Computed values

Within r²SCAN, a gallium substitutional on zinc (site 3 of 3) in Zn3PBrI2 [Pm, No. 6] (1 of 12 replaced) is found to have a lattice parameter a of 6.885 angstrom, a b of 4.068 angstrom, a unit cell dimension c of 7.259 angstrom, a ⟨dNN⟩ (dopant site, 2-fold coordination) of 2.384 angstrom and an atomic volume change ΔΩ/Ω0 of 1.685 %.
Within HSE06+D3, SiAsS [P-1, No. 2] is found to have a lattice parameter a of 4.407 angstrom, a b of 5.834 angstrom, a unit cell dimension c of 6.241 angstrom, a ρ_calc of 3.127 g cm⁻³, a mean nearest-neighbor separation of 2.226 angstrom and an average layer spacing d_avg of 5.580 angstrom.
PtPd4Cu4 [I4/mmm] was studied in r²SCAN, where its lattice parameter a equals 8.090 angstrom, its unit cell dimension c equals 3.732 angstrom, its ρ_calc equals 11.90 g cm⁻³, its mean nearest-neighbor separation equals 2.646 angstrom and its shortest interatomic distance equals 2.645 angstrom.
Within r²SCAN, intermetallic HfPtZn [Cmcm, No. 63] is found to have a lattice parameter a of 4.332 angstrom, a b of 8.977 angstrom, a unit cell dimension c of 5.237 angstrom, a ρ_calc of 14.32 g cm⁻³, a mean nearest-neighbor separation of 2.691 angstrom and a shortest interatomic distance of 2.618 angstrom.
In experiments on TmS (Fm-3m), a = 5.41 Å. TmS [Fm-3m] was studied in PBEsol, where its lattice parameter a equals 5.457 angstrom, its ρ_calc equals 8.216 g cm⁻³, its mean nearest-neighbor separation equals 2.728 angstrom and its shortest interatomic distance equals 2.728 angstrom.
zirconium germanide (Zr5Ge4) [P63/mcm, No. 193] was studied in r²SCAN, where its lattice parameter a equals 8.339 angstrom and its unit cell dimension c equals 5.701 angstrom.
Within PBEsol, Zn substituting for Cu (next to 2 Co, 6 Cu and 4 Ni) in CoNiCu2 [P2/m] (12.5% Zn) is found to have a lattice parameter a of 4.313 angstrom, a b of 2.460 angstrom, a unit cell dimension c of 4.366 angstrom, a ⟨dNN⟩ (dopant site, 12-fold coordination) of 2.496 angstrom and an atomic volume change ΔΩ/Ω0 of 0.681 %.
Within r²SCAN, a rhenium substitutional on manganese (10-fold site) in intermetallic MnRhBi3 [C2/m, No. 12] (1 of 6 replaced) (remark: doubtful) is found to have a lattice parameter a of 9.552 angstrom, a b of 14.03 angstrom, a unit cell dimension c of 3.792 angstrom, a ⟨dNN⟩ (dopant site, 2-fold coordination) of 2.954 angstrom and an atomic volume change ΔΩ/Ω0 of -1.697 %.